According to LDA, Al substituting for Sn in SnSi5 (C2/m) (1 in 6) has a cell parameter a of 13.12 Å, a b lattice parameter of 3.897 Å, a c-axis lattice parameter of 11.22 Å, an average distance from the dopant site to its 4 nearest neighbors of 2.422 Å and a relative change in mean atomic volume of -1.010 %.

According to HSE03, the (11-20) surface of GeC5 (P3m1) (8.3 Å film) has a calculated direct gap Eg,dir of 1.356 eV.